DFT results

[PBE] RbSrBr3 (space group Pnma): ρ = 3.56 g/cc, E_compound − E_competing phases = -2 meV per atom, E_coh per atom = 3.31 eV atom⁻¹
[r²SCAN] Mg2ScAlTe5 (space group P3m1): net magnetization = 0.00 μB/atom
[PBE] VCrH (space group P4/nmm): shear modulus G = 75 GPa, Young's modulus of elasticity = 201 GPa
[r2SCAN+rVV10] GeH4 (space group Imm2): calculated smallest valence-to-conduction band separation at the same k-point = 3.15 eV